When CsKBrI (R3m) is calculated with PBEsol+D3, the orientationally averaged effective hole mass (harmonic average) is 1.302 m_0, the VRH shear modulus G is 7.46 GPa, the Young's modulus (Voigt–Reuss–Hill average) is 19.37 GPa, the C11 is 25.03 GPa and the C12 is 9.12 GPa.
We ran DFT-PBEsol on ScInTeS5 (P1) and found that its heat of formation is -0.66 eV per atom.
When MoSe3 (P21/c) is calculated with DFT-PBEsol, the crystallographic density D_x is 6.303 g/cm³, the mean NN distance is 2.445 Å, the unit cell dimension a is 8.623 Å, the lattice parameter b is 8.937 Å, the lattice parameter c is 12.46 Å and the lattice parameter β (conventional cell) is 133.1 °.
When Zr2Se3Te (P3m1) is calculated with r²SCAN+rVV10, the cell volume per atom is 27.0 Å³ per atom.
When Nb3Co2Cu intermetallic (P-3m1) (+2% uniaxial deformation along [11-20]) is calculated with MACE-MPA-0 (machine-learned potential), the frequency of the lowest Γ-point optical mode (negative values denote imaginary frequencies) is 72.01 cm^-1.
We ran MS1 on Sr2RuAlO6 (Fm-3m) (+1.5% biaxial strain in the (001) plane) (remark: not the ground state) and found that its calculated E_g is 0.42 eV.
We ran PET-OMat-S (machine-learned potential) on Ga4As2BiP (I-4) (-0.8% biaxial strain in the (110) plane) and found that its cell volume per atom is 24.9 Å³ per atom.
We ran DFT (r2SCAN) on yttrium indium gallium phosphide (Y6In2GaP3) (C2/m) (-0.5% (010) biaxial strain) and found that its D(E) averaged from about 0.4 eV below to about 0.4 eV above E_F is 0.439 states/eV per atom, its E(ε) − E(0) is 0.507 meV/atom and its ⟨σ_∥⟩ (tension positive) is -0.649 GPa.
We ran MACE-MPA-0 (machine-learned potential) on Si4GeSn3 (Pmm2) and found that its VRH shear modulus G is 22.94 GPa, its Young's modulus (Voigt–Reuss–Hill average) is 61.25 GPa, its Poisson's ratio (Hill) is 0.335, its Vickers hardness (empirical model) is 3.464 GPa, its polycrystalline P-wave velocity is 4.616 km/s and its polycrystalline transverse sound velocity is 2.298 km/s.
We ran DFT (r2SCAN) on TaNbSiC3 (P3m1) (with the lattice vectors of TaCrSiC3) and found that its frequency of the lowest Γ-point optical mode (negative values denote imaginary frequencies) is 64.00 cm^-1.
We ran TM on MgScZr intermetallic (I4mm) and found that its ab-plane ρ × λ is 18.05 10⁻¹⁶ Ω m² and its product of resistivity and electron mean free path along the c direction is 29.27 10⁻¹⁶ Ω m².
We ran PET-OMAD-S (machine-learned potential) on tetragonal zircon BVO (+2.25% (001) biaxial strain) and found that its frequency of the lowest Γ-point optical mode (negative values denote imaginary frequencies) is 55.22 cm^-1.
We ran DFT-PBEsol on lithium thallium rhodium oxide (Li2TlRhO4) (P2/m) and found that its calculated min. direct gap is 0.873 eV.
We ran DFT-PBEsol on Hf2PdIr intermetallic (Fm-3m) (remark: doubtful) and found that its average band velocity magnitude at E_F is 5.048 10⁵ m/s.
We ran hybrid DFT (HSE06) on Rb2TiCl4Br2 (I4/mmm) (+2.4% biaxial strain in (001), no Poisson relaxation) (remark: without LO-TO splitting) and found that its highest phonon wavenumber at q = 0 (without LO–TO splitting) is 333 cm^-1.
When BaSr2CaS4 (P2/m) is calculated with PET-OMat-S (machine-learned potential), the VRH shear modulus G is 30.47 GPa, the Young's modulus (Voigt–Reuss–Hill average) is 75.36 GPa, the max. Γ phonon freq. (computed cell) is 257.6 cm^-1, the Poisson's ratio (Hill) is 0.236, the polycrystalline P-wave velocity is 5.002 km/s and the polycrystalline transverse sound velocity is 2.938 km/s.